Simulation summary

NaLi5Sn4 (R3m); DFT-r2SCAN; elastic constant C11: 40.4 GPa; elastic constant C12: 28.3 GPa; elastic constant C13: 11.1 GPa; elastic constant C33: 73.2 GPa; elastic constant C44: 14.1 GPa; elastic constant C14: -7.1 GPa
Ca2Co2Rh3B4 (Fmmm, no. 69); DFT-r2SCAN; elastic constant C11: 331 GPa; elastic constant C12: 86.8 GPa; elastic constant C13: 94.4 GPa; elastic constant C22: 272 GPa; elastic constant C23: 114 GPa; elastic constant C33: 358 GPa
K2HAsO4·6H2O (Cc, no. 9); DFT-r2SCAN; elastic constant C44: 7.5 GPa; elastic constant C55: 8.1 GPa; elastic constant C66: 10.7 GPa; elastic constant C15: 1.6 GPa; elastic constant C25: -0.9 GPa; elastic constant C35: -0.5 GPa
MgNbO3F (C2/m, no. 12); DFT-r2SCAN; elastic constant C11: 174 GPa; elastic constant C12: 88.2 GPa; elastic constant C13: 62.1 GPa; elastic constant C22: 239 GPa; elastic constant C23: 74.5 GPa; elastic constant C33: 236 GPa
Ti3VN4 (Pm-3m); DFT-r2SCAN; elastic constant C11: 615 GPa; elastic constant C12: 126 GPa; elastic constant C44: 178 GPa
MgBeSe2 (Cm, no. 8); DFT-r2SCAN; elastic constant C44: 30.3 GPa; elastic constant C55: 33.4 GPa; elastic constant C66: 21.5 GPa; elastic constant C15: 2.0 GPa; elastic constant C25: 7.5 GPa; elastic constant C35: -10.2 GPa
layered LiRhO2 (R-3m, no. 166); DFT-r2SCAN; elastic constant C11: 274 GPa; elastic constant C12: 122 GPa; elastic constant C13: 75.2 GPa; elastic constant C33: 172 GPa; elastic constant C44: 40.5 GPa; elastic constant C14: -11.6 GPa
Sc4Hf2Zr (Immm, no. 71); DFT-r2SCAN; elastic constant C11: 170 GPa; elastic constant C12: 29.9 GPa; elastic constant C13: 27.1 GPa; elastic constant C22: 138 GPa; elastic constant C23: 44.8 GPa; elastic constant C33: 142 GPa
C12H24Br2N6S3Zn (R3, no. 146); r2SCAN+rVV10; elastic constant C11: 29.6 GPa; elastic constant C12: 12.6 GPa; elastic constant C13: 10.9 GPa; elastic constant C33: 17.8 GPa; elastic constant C44: 6.9 GPa; elastic constant C14: 0.1 GPa
ZrSnTe4 (Cmc21); r2SCAN+rVV10; elastic constant C11: 81.2 GPa; elastic constant C12: 13.9 GPa; elastic constant C13: 13.2 GPa; elastic constant C22: 27.8 GPa; elastic constant C23: 13.7 GPa; elastic constant C33: 62.2 GPa
NiMn(PO4)2 (R3, no. 146); r2SCAN+U; elastic constant C11: 230 GPa; elastic constant C12: 83.9 GPa; elastic constant C13: 86.2 GPa; elastic constant C33: 225 GPa; elastic constant C44: 68.8 GPa; elastic constant C14: -1.5 GPa
CrP3O9 (Cc, no. 9); r2SCAN+U; elastic constant C46: 6.1 GPa
ThCr2Si2-type RbCo2Se2 (I4/mmm); DFT-r2SCAN; elastic constant C11: 91.2 GPa; elastic constant C12: 23.2 GPa; elastic constant C13: 20.9 GPa; elastic constant C33: 61.6 GPa; elastic constant C44: 23.6 GPa; elastic constant C66: 26.7 GPa
Pd8Au2Sn (C2/m); DFT-r2SCAN; elastic constant C11: 255 GPa; elastic constant C12: 150 GPa; elastic constant C13: 117 GPa; elastic constant C22: 207 GPa; elastic constant C23: 156 GPa; elastic constant C33: 251 GPa
NaSbF4 (P2_1/c, no. 14); r2SCAN+rVV10; elastic constant C46: -1.5 GPa
V2Cr3 (I4/mmm, no. 139); DFT-r2SCAN; elastic constant C11: 268 GPa; elastic constant C12: 43.8 GPa; elastic constant C13: 43.2 GPa; elastic constant C33: 267 GPa; elastic constant C44: 59.6 GPa; elastic constant C66: 65.2 GPa
SrCa3Si2 (Pmc2_1, no. 26); DFT-r2SCAN; elastic constant C44: 22.6 GPa; elastic constant C55: 32.4 GPa; elastic constant C66: 23.5 GPa
Ca2Zn3In (Cm); DFT-r2SCAN; elastic constant C46: 6.4 GPa
Nb2MnGa3 (R-3m, no. 166); DFT-r2SCAN; elastic constant C11: 277 GPa; elastic constant C12: 85.6 GPa; elastic constant C13: 91.7 GPa; elastic constant C33: 303 GPa; elastic constant C44: 109 GPa; elastic constant C14: 5.1 GPa
Ca2Ni3CuGa4 (P-4m2, no. 115); DFT-r2SCAN; elastic constant C11: 147 GPa; elastic constant C12: 45.6 GPa; elastic constant C13: 87.8 GPa; elastic constant C33: 108 GPa; elastic constant C44: 23.8 GPa; elastic constant C66: 15.8 GPa
Ba2PtIn (Cm); r2SCAN+rVV10; elastic constant C11: 51.5 GPa; elastic constant C12: 33.0 GPa; elastic constant C13: 9.3 GPa; elastic constant C22: 39.5 GPa; elastic constant C23: 5.9 GPa; elastic constant C33: 13.7 GPa
ScHfZr2O (P4/mmm, no. 123); DFT-r2SCAN; elastic constant C11: 190 GPa; elastic constant C12: 89.9 GPa; elastic constant C13: 87.8 GPa; elastic constant C33: 184 GPa; elastic constant C44: 81.4 GPa; elastic constant C66: 90.9 GPa
MgRh5Ga4 (P4/mmm, no. 123); DFT-r2SCAN; elastic constant C11: 312 GPa; elastic constant C12: 133 GPa; elastic constant C13: 125 GPa; elastic constant C33: 295 GPa; elastic constant C44: 87.7 GPa; elastic constant C66: 93.2 GPa
CaMo3O(PO4)3 (P2_1/m, no. 11); r2SCAN+U; elastic constant C46: -1.3 GPa